[DFT-HSE06] Zn7Pd2Zr3 (space group C2/m), neutral missing palladium atom (V_Pd), 36-atom cell, from the pure elements (remark: doubtful: it includes the strain energy of another functional's geometry): defect formation enthalpy ΔHf = 1.9 eV
[HISS] Ga3In2NiY3 (space group P-62m), (10-10) slab, 18.4 Å film: vacuum work function = 3.7 eV
[DFT-r2SCAN] NbW3Co4Ge4 (space group Pm): average distance d_avg from Co to the 4 nearest atoms = 2.322 angstrom
[MS2] Y6AsPSb4 (space group Cmmm): mean atomic volume = 27 A^3/atom
[DFT-HSE06] AlIn4N2As3 (space group P1), neutral native nitrogen interstitial (N_i), 30-atom cell, from the pure elements (remark: doubtful: it includes the strain energy of another functional's geometry): defect formation enthalpy ΔHf = 2.3 eV
[DFT-PBEsol] MoTaO4 (space group I41md), (100) slab, 10.3 Å film (remark: doubtful: the cell isn't fully relaxed): vacuum work function = 4.3 eV
[DFT-r2SCAN] Ga2MgSiN4 (space group I-42m), (100) slab, 6.8 Å film: ⟨dNN⟩ = 1.810 angstrom, slab thickness between the outermost nuclei = 6.508 angstrom, closest atom–atom distance = 1.696 angstrom
[WC] ordered Ga0.2Al0.8P0.2Sb0.8 (space group Imm2), (100) slab, 6.4 Å film: CBM depth below vacuum = 4.8 eV